| formula | system | functional | remark | ¹⁷O QCC (C_Q) [MHz] | η (EFG) |
|---|---|---|---|---|---|
| Ga-Zn-O in the amorphous phase (Ga:Zn at. ratio 5:1) | O atom (bonded to 3 Ga; 2.46 Å from the defect) at an O vacancy (charge 0; the missing O was bonded to 1 Ga and 2 Zn; nearest metals Ga at 1.5 Å, Zn at 1.6 Å, Zn at 2.5 Å, Ga at 3.2 Å and Ga at 3.5 Å) | r²SCAN | such values missed their lab check; a learned potential made the glass | 5.77 | 0.34 |